Simulation summary

clean Si(111)-2×2 with adatoms, reaction SiH3Cl(g) → SiH3* + Cl* (dissociative adsorption; SiH3 goes to the Si rest atom and Cl to the Si adatom) at an adatom and the nearest rest atom (bare Si and bare Si), calculated in a cell of 1.54 square nanometers
functional: transition-state theory on r2SCAN+rVV10
remark: this method missed its lab check on barriers
base-10 logarithm of the forward reaction rate (s⁻¹ per vacant site) for the gaseous reactant at 1 Torr and 400 °C: 2.9
base-10 logarithm of the forward reaction rate (s⁻¹ per vacant site) for the gaseous reactant at 1 Torr and 600 °C: 2.7
base-10 logarithm of the forward reaction rate (s⁻¹ per vacant site) for the gaseous reactant at 1 Torr and 800 °C: 2.7
base-10 logarithm of the forward reaction rate (s⁻¹ per vacant site) for the gaseous reactant at 1 Torr and 1000 °C: 2.6
log10 of the first-order rate constant in s⁻¹ for barrier crossing from the adsorbed state at 400 °C: 10.0
log10 of the first-order rate constant in s⁻¹ for barrier crossing from the adsorbed state at 600 °C: 10.3